Computed values

- perovskite SrTiO3 with 3 Ba for Sr in 4 formula units, lowest arrangement found, (001) film clamped to the lattice of SrRuO3, space group P4mm, pseudocubic axes a ≤ b: LDA (remark: not checked against measurements; for one orientation of the dopants; omits the quantum motion that keeps real SrTiO3 non-polar; includes local shifts around the defects) average polar displacement of Ti along a 0.000 Å, mean polar displacement Δ_Ti along b 0.000 Å, mean polar off-centring of titanium along the c axis 0.137 Å
- rutile-phase TiO₂ containing 2 Sc in place of Ti and 1 vacant O site per 8 formula units, lowest-energy arrangement considered, (101) film with in-plane lattice parameters fixed to those of SnO₂, SG P1, axes as in ideal rutile: PBEsol (remark: not checked against measurements; undoped rutile TiO2 comes out much too soft; includes local shifts around the defects) average polar displacement of Ti along a 0.067 Å, mean polar displacement Δ_Ti along b 0.065 Å, mean polar off-centring of titanium along the c axis 0.002 Å, ionic polarization P_ion (nominal charges) 8.1 μC/cm2
- rutile-phase TiO₂ containing 2 Mg in place of Ti and 2 vacant O sites per 8 formula units, most stable configuration found, cell and ions fully relaxed, P1 symmetry, ideal rutile axes (a ≤ b): PBEsol (remark: not checked against measurements; the rutile cell is probably only metastable; undoped rutile TiO2 comes out much too soft; includes local shifts around the defects) average polar displacement of Ti along a 0.120 Å, mean polar displacement Δ_Ti along b 0.030 Å, mean polar off-centring of titanium along the c axis 0.062 Å, ionic polarization P_ion (nominal charges) 15.6 μC/cm2
- Sn-substituted rutile TiO₂ (3 Sn_Ti per 8-f.u. cell), one quasi-random arrangement, cell and ions relaxed, Imm2, parent rutile cell axes chosen with a ≤ b: LDA (remark: not checked against measurements; functionals give different space groups; undoped rutile TiO2 comes out much too soft; includes local shifts around the defects) average polar displacement of Ti along a 0.046 Å, mean polar displacement Δ_Ti along b 0.046 Å, mean polar off-centring of titanium along the c axis 0.000 Å
- (111)-oriented SrTiO₃/LaScO₃ perovskite superlattice, alternating layers 3 and 1 cation planes thick, no external stress, P1 structure, pseudocubic setting with a ≤ b ≤ c: PBEsol (remark: not checked against measurements; omits the quantum motion that keeps real SrTiO3 non-polar) average polar displacement of Ti along a 0.041 Å, mean polar displacement Δ_Ti along b 0.038 Å, mean polar off-centring of titanium along the c axis 0.037 Å
- anatase TiO2 with 1 Ga for Ti and 1 Cl for O in 16 formula units, lowest arrangement found, stress-free, space group P1, the ideal anatase cell's axes a ≤ b: PBEsol (remark: not checked against measurements; includes local shifts around the defects) average polar displacement of Ti along a 0.026 Å, mean polar displacement Δ_Ti along b 0.032 Å, mean polar off-centring of titanium along the c axis 0.020 Å
- rutile-phase TiO₂ containing 1 Mg in place of Ti and 1 vacant O site per 8 formula units, lowest-energy config. found, (110) film, ε_biaxial = -2%, SG Cm, ideal rutile axes a ≤ b: PBEsol (remark: not checked against measurements; for one orientation of the dopants; undoped rutile TiO2 comes out much too soft; includes local shifts around the defects) average polar displacement of Ti along a 0.012 Å, mean polar displacement Δ_Ti along b 0.012 Å, mean polar off-centring of titanium along the c axis 0.093 Å
- perovskite-type SrTiO₃ in which calcium replaces 4 of the strontium atoms in 8 formula units, single SQS, (110) film under +2% biaxial strain, space group P1, pseudocubic axes a ≤ b: r²SCAN+rVV10 (remark: not checked against measurements; the perovskite cell's tilts and polarity may come from its cation order; for one orientation of the dopants; omits the quantum motion that keeps real SrTiO3 non-polar; includes local shifts around the defects) average polar displacement of Ti along a 0.044 Å, mean polar displacement Δ_Ti along b 0.158 Å, mean polar off-centring of titanium along the c axis 0.075 Å
- Hf-substituted rutile TiO₂ (1 Hf_Ti per 8-f.u. cell), coherent (110) epitaxy on SnO₂, film space group P1, axes as in ideal rutile, chosen so that a ≤ b: PBEsol (remark: not checked against measurements; functionals give different space groups; for one orientation of the dopants; undoped rutile TiO2 comes out much too soft; includes local shifts around the defects) average polar displacement of Ti along a 0.019 Å, mean polar displacement Δ_Ti along b 0.029 Å, mean polar off-centring of titanium along the c axis 0.145 Å
- rutile-phase TiO₂ containing 2 Al in place of Ti and 1 vacant O site per 12 formula units, stress-free Pm cell, most stable ordering found, in the frame of the ideal rutile cell with a ≤ b: PBEsol (remark: not checked against measurements; undoped rutile TiO2 comes out much too soft; includes local shifts around the defects) average polar displacement of Ti along a 0.004 Å, mean polar displacement Δ_Ti along b 0.004 Å, mean polar off-centring of titanium along the c axis 0.038 Å
- rutile phase of TiO₂, (101) film strained 50% of the way to the lattice of MoO2, space group P1, the ideal rutile cell's axes: LDA (remark: not checked against measurements; its symmetry isn't settled; undoped rutile TiO2 comes out much too soft) average polar displacement of Ti along a 0.000 Å, mean polar displacement Δ_Ti along b 0.000 Å, mean polar off-centring of titanium along the c axis 0.000 Å, ionic polarization P_ion (nominal charges) 0.1 μC/cm2
- calcium-doped TiO₂ anatase with interstitial hydrogen (1 Ca in place of Ti and 2 H_int in 16 formula units), stress-free C2 structure, lowest-energy arrangement identified, parent anatase axes, a ≤ b: r²SCAN+rVV10 (remark: not checked against measurements; includes local shifts around the defects) average polar displacement of Ti along a 0.011 Å, mean polar displacement Δ_Ti along b 0.011 Å, mean polar off-centring of titanium along the c axis 0.000 Å, ionic polarization P_ion (nominal charges) 1.0 μC/cm2
- perovskite SrTiO₃ with 1 Y substituting for Ti and 1 H interstitial per 8 formula units, minimum-energy configuration among those sampled, fully optimized, P1 symmetry, a ≤ b ≤ c in pseudocubic notation: LDA (remark: not checked against measurements; omits the quantum motion that keeps real SrTiO3 non-polar; includes local shifts around the defects) average polar displacement of Ti along a 0.057 Å, mean polar displacement Δ_Ti along b 0.035 Å, mean polar off-centring of titanium along the c axis 0.121 Å
- rutile-type TiO₂ with 1 Al on the Ti sublattice and 1 F on the O sublattice per 8-formula-unit cell, lowest-energy config. found, (110) film, ε_biaxial = 0%, SG Cm, ideal rutile axes a ≤ b: LDA (remark: not checked against measurements; undoped rutile TiO2 comes out much too soft; includes local shifts around the defects) average polar displacement of Ti along a 0.007 Å, mean polar displacement Δ_Ti along b 0.007 Å, mean polar off-centring of titanium along the c axis 0.052 Å
- rutile TiO2 with 2 Al for Ti and 1 O vacancy in 8 formula units, lowest arrangement found, (101) film clamped to the lattice of MoO2, space group P1, the ideal rutile cell's axes: PBEsol (remark: not checked against measurements; undoped rutile TiO2 comes out much too soft; includes local shifts around the defects) average polar displacement of Ti along a 0.083 Å, mean polar displacement Δ_Ti along b 0.085 Å, mean polar off-centring of titanium along the c axis 0.045 Å
- perovskite BaTiO3 with 5 Hf for Ti in 8 formula units, one quasi-random cell, stress-free, space group Amm2, pseudocubic axes a ≤ b ≤ c: r²SCAN+rVV10 (remark: not checked against measurements; includes local shifts around the defects) average polar displacement of Ti along a 0.000 Å, mean polar displacement Δ_Ti along b 0.107 Å, mean polar off-centring of titanium along the c axis 0.107 Å
- rutile-phase TiO₂ containing 2 Al in place of Ti and 1 vacant O site per 8 formula units, lowest-energy arrangement considered, (101) film with in-plane lattice parameters fixed to those of IrO₂, SG P1, axes as in ideal rutile: LDA (remark: not checked against measurements; undoped rutile TiO2 comes out much too soft; includes local shifts around the defects) average polar displacement of Ti along a 0.034 Å, mean polar displacement Δ_Ti along b 0.030 Å, mean polar off-centring of titanium along the c axis 0.042 Å, ionic polarization P_ion (nominal charges) 11.3 μC/cm2
- rutile-phase TiO₂ containing 2 Bi in place of Ti and 1 vacant O site per 12 formula units, stress-free Pm cell, most stable ordering found, in the frame of the ideal rutile cell with a ≤ b: r²SCAN+rVV10 (remark: not checked against measurements; the rutile cell is partly reconstructed; the rutile cell can't hold a distortion that may lower it; functionals disagree on whether it's polar; its symmetry isn't settled; undoped rutile TiO2 comes out much too soft; includes local shifts around the defects) average polar displacement of Ti along a 0.066 Å, mean polar displacement Δ_Ti along b 0.066 Å, mean polar off-centring of titanium along the c axis 0.043 Å
- TiO₂ in the rutile structure with La on 1 of the Ti sites and H on 1 of the interstitial sites in 8 formula units, most stable configuration found, cell and ions fully relaxed, P1 symmetry, ideal rutile axes (a ≤ b): PBEsol (remark: not checked against measurements; the rutile cell is partly reconstructed; undoped rutile TiO2 comes out much too soft; includes local shifts around the defects) average polar displacement of Ti along a 0.028 Å, mean polar displacement Δ_Ti along b 0.042 Å, mean polar off-centring of titanium along the c axis 0.015 Å, ionic polarization P_ion (nominal charges) 7.6 μC/cm2
- rutile-type TiO₂ with 2 Al on the Ti sublattice and 2 F on the O sublattice per 8-formula-unit cell, most stable of the configurations tested, unstressed, monoclinic Cm, axes as in ideal rutile with a ≤ b: r²SCAN+rVV10 (remark: not checked against measurements; undoped rutile TiO2 comes out much too soft; includes local shifts around the defects) average polar displacement of Ti along a 0.006 Å, mean polar displacement Δ_Ti along b 0.006 Å, mean polar off-centring of titanium along the c axis 0.040 Å, ionic polarization P_ion (nominal charges) 5.4 μC/cm2
- (Zn, Ta) co-doped SrTiO₃ perovskite (1 Zn and 2 Ta on Ti sites per 4 f.u.), minimum-energy configuration among those sampled, fully optimized, P1 symmetry, a ≤ b ≤ c in pseudocubic notation: r²SCAN+rVV10 (remark: not checked against measurements; functionals disagree on whether it's polar; omits the quantum motion that keeps real SrTiO3 non-polar; includes local shifts around the defects) average polar displacement of Ti along a 0.011 Å, mean polar displacement Δ_Ti along b 0.001 Å, mean polar off-centring of titanium along the c axis 0.007 Å
- a (001) superlattice of rutile TiO2 and HfO2, 1 and 1 cation planes in turn, stress-free, space group Cmm2, the ideal rutile cell's axes a ≤ b: PBEsol (remark: not checked against measurements; its symmetry isn't settled; undoped rutile TiO2 comes out much too soft) average polar displacement of Ti along a 0.000 Å, mean polar displacement Δ_Ti along b 0.000 Å, mean polar off-centring of titanium along the c axis 0.230 Å
- Ge-substituted rutile TiO₂ (1 Ge_Ti per 8-f.u. cell), (110) film at +2% biaxial strain, space group Cm, the ideal rutile cell's axes a ≤ b: LDA (remark: not checked against measurements; functionals disagree on whether it's polar; for one orientation of the dopants; undoped rutile TiO2 comes out much too soft; includes local shifts around the defects) average polar displacement of Ti along a 0.016 Å, mean polar displacement Δ_Ti along b 0.016 Å, mean polar off-centring of titanium along the c axis 0.031 Å
- anatase cell of 8 TiO₂ units in which scandium replaces 1 of the titanium atoms and fluorine replaces 1 of the oxygen atoms, lowest arrangement found, stress-free, space group Cmm2, the ideal anatase cell's axes a ≤ b: LDA (remark: not checked against measurements; includes local shifts around the defects) average polar displacement of Ti along a 0.000 Å, mean polar displacement Δ_Ti along b 0.000 Å, mean polar off-centring of titanium along the c axis 0.030 Å, ionic polarization P_ion (nominal charges) 3.9 μC/cm2